[r2SCAN+rVV10] AgLa2CsS4 in Cmcm: bulk over shear modulus = 2.03, longitudinal sound speed = 4.13 km/s, transverse sound speed = 2.25 km/s, mean sound speed = 2.51 km/s, Debye temperature = 246 K, minimum lattice thermal conductivity = 0.52 W/(m K)
[r2SCAN] TaY2NaO6 in R3: mean Bader basin volume (Na) = 8.1 Å³, mean Bader basin volume (Y) = 12.9 Å³, mean Bader basin volume (Ta) = 9.2 Å³, mean Bader basin volume (O) = 15.4 Å³
[r2SCAN] MgRh2Al3 in Cmcm: electrons per atom (filled shells, Rh 4d) = 8.6, band centre from the Fermi level (filled shells, Rh 4d) = -3.30 eV, electrons per atom (filled shells, Al 3p) = 2.1, band centre from the Fermi level (filled shells, Al 3p) = -3.71 eV
[r2SCAN+rVV10] Pu2OSeBr2 in Pmc21: hole mass (along a) = 6.3 m_e, hole mass (along c) = 16 m_e